| crystal | case | functional | remark | charge state stable throughout the bandgap of single-layer MoS2 [e] |
|---|---|---|---|---|
| dangling bond on twofold Al-coordinated O with H added near the interface between amorphous Al2O3 and a MoS2 monolayer | 0.9 Å from interface 2 on the amorphous Al2O3 side | r2SCAN+rVV10 | one site in one model; shallow levels aren't counted; a lower structure may be missing | 0.00 |
| O vacancy near the interface of a-HfO2 on ML MoS2 | 4.2 Å from interface 1 in a-HfO2, coordinated by 3 Hf | TASK | one site in one model; shallow levels aren't counted; a lower structure may be missing | 2 |
| N vacancy near the h-BN/monolayer MoS2 interface | 5.1 Å into the h-BN from interface 2, at a site bonded to 3 B | HISS | one site in one model; shallow levels aren't counted | 1 |